With r²SCAN, we obtain for a neutral Cl vacancy in Rb2LiLuCl6 in Fm-3m (40-atom cell) a total spin moment per cell of 1 Bohr magnetons and a maximum local spin moment of 0.187 Bohr magnetons.

Calculations on the point defect Ti_Mn in CrB-type MnB (1 in every 12 substituted) with r²SCAN yield a cell length a of 2.990 angstrom, a length of lattice vector b of 7.716 angstrom, a unit-cell parameter c of 2.946 angstrom, a doped-site bond distance d_avg, averaged over the 7 nearest neighbours of 2.266 angstrom and an atomic volume change ΔΩ/Ω0 of 1.849 %.

With GGA-PBEsol, we obtain for the point defect Ag_Na (site 1 of 2) in Na₂Li₂NpO₅ in Cm (1 in every 8 substituted) a cell length a of 10.14 angstrom, a length of lattice vector b of 4.470 angstrom, a unit-cell parameter c of 7.211 angstrom, a doped-site bond distance d_avg, averaged over the 6 nearest neighbours of 2.422 angstrom and an atomic volume change ΔΩ/Ω0 of 0.436 %.

Calculations on BeTlBr₃ (0 0 1) in C2/m (film 21.7 angstroms in thickness) with r²SCAN yield a surface energy per unit area of 0.05 J m-2.

With r²SCAN, we obtain for a sheet of In6Ga2TeSe7 (remark: doubtful) a conduction band minimum below the vacuum level of 4.11 eV.

Calculations on the neutral point defect Taᵢ in Ta₂Ni₅ in C2/c (calculated in a cell of 28 atoms) with r²SCAN+rVV10 yield a D(E) averaged from about 0.4 eV below to about 0.4 eV above EF of 0.645 states/eV per atom.

With GGA-PBEsol, we obtain for CsI2 in C2/m a B0 of 8 GPa.

Calculations on the (001) surface of KTlCl4 in I41/a (3.8 Å film) with r²SCAN yield a surface energy per unit area of 0.11 J m-2.

With r²SCAN, we obtain for the point defect Ge_C (next to 3 Mo and 1 Ta) in TaMoSiC₃ in P3m1 (1 in every 12 substituted) (remark: doubtful: the average over energy may be far from the value at the Fermi level itself, and can even change the other way) a D(E) averaged from about 0.4 eV below to about 0.4 eV above EF of 0.307 states/eV per atom.

With HSEsol, we obtain for MoCrAs₂P₂ in Cm an average volume per atom of 14.1 Å^3/atom.

With r²SCAN, we obtain for the neutral point defect V_Se (site 3 of 4) in KCr₅Se₈ in C2/m (calculated in a cell of 28 atoms) an average outward movement of the atoms coordinating the defect site of 0.140 angstrom and a largest displacement of a host atom of 0.304 angstrom.

Calculations on the point defect Hg_Ag in LiAgSO₄ in I-4 (1 in every 5 substituted) with HSE yield a computed widest band gap in the vicinity of the Fermi level of 2.113 eV, a computed HOMO-LUMO gap of 1.436 eV, a total spin moment per cell of 1 Bohr magnetons and a maximum local spin moment of 0.491 Bohr magnetons.

Calculations on a 2D sheet of ordered PtS₁.₅Se₀.₅ in P2/m (2L) with r²SCAN+D3(BJ) yield a computed bandgap energy of 0.93 eV.

Calculations on V substituting for Mo in Mo2CSi in P-6m2 (1 in 18) with PET-OMat-S (machine-learned potential) yield a ΔE_sub of -0.31 eV.

With GGA-PBEsol, we obtain for Ni3Cu2Al3 in P-1 a computed bandgap energy of 0.00 eV.

Calculations on LaFAt₂ in R3m with r²SCAN+rVV10+SOC (remark: doubtful: it includes the strain energy of another functional's geometry) yield an E_f of -2.42 eV per atom.